{"formula": "iron diantimonide", "sg": "Pnnm, #58", "xc": "PBE", "net spin moment [μ_B/atom]": 0.32}
{"formula": "Fe2Ni", "sg": "P-3m1", "case": "(10-10) surface, 10.5 Å film", "xc": "PBE", "net spin moment [μ_B/atom]": 2.03}
{"formula": "Co2AlFe", "sg": "P4/mmm, #123", "xc": "PBE", "net spin moment [μ_B/atom]": 1.22, "measured": "Co2AlFe (Heusler, Fm-3m): saturation moment per atom = 1.3 μB (polycrystal, 4.2 K, SQUID magnetometry)"}
{"formula": "β-Mn2V2O7", "sg": "C2/m", "case": "(110) surface, 15.3 Å film", "xc": "PBE", "net spin moment [μ_B/atom]": 0.91}
{"formula": "chromium gallium carbide MAX phase(10-10) surface", "sg": "P63/mmc, #194", "case": "12.3 Å film", "xc": "r2SCAN", "net spin moment [μ_B/atom]": 0.73}
{"formula": "L10 CoPt(101) surface", "sg": "P4/mmm, #123", "case": "13.1 Å film", "xc": "PBE", "net spin moment [μ_B/atom]": 1.15}
{"formula": "MnZn(110) surface", "sg": "Pm-3m, #221", "case": "8.3 Å film", "xc": "WC", "net spin moment [μ_B/atom]": 1.56}
{"formula": "MnSnSbAsO8", "sg": "Cm, #8", "xc": "PBE", "net spin moment [μ_B/atom]": 0.41}
{"formula": "TaTiCo6Al4", "sg": "Pmm2, #25", "xc": "optB86b-vdW", "net spin moment [μ_B/atom]": 0.23}
{"formula": "VGeSn", "sg": "Fdd2", "xc": "r2SCAN", "net spin moment [μ_B/atom]": 0.31}
{"formula": "RuTiO4", "sg": "Cmmm", "xc": "WC", "net spin moment [μ_B/atom]": 0.18}
{"formula": "iron monoboride", "sg": "Pnma, #62", "xc": "r2SCAN", "net spin moment [μ_B/atom]": 1.04, "measured": "saturation moment per atom = 0.56 μB (extrapolated to 0 K)"}